interstitial H near the Al$_2$O$_3$/Ge(001) interface, 2.2 Å into the amorphous Al2O3 from interface 2, the lower (001) face of Ge against Al2O3, bonded to 1 O at charge +1, bonded to 1 O at charge -1 by HSE (remark: one site in one model; one charge is only metastable; the H stays a proton, with its electrons on the stack's own atoms; this method missed its lab check; includes rebonding) => ε$_{vert}$(0→+1) − E$_V$(Ge) -0.01 eV, lattice relaxation energy following the vertical 0 → +1 transition 1.04 eV, configuration-coordinate difference ΔQ between the +1 and 0 charge states 9.8 amu^½ Å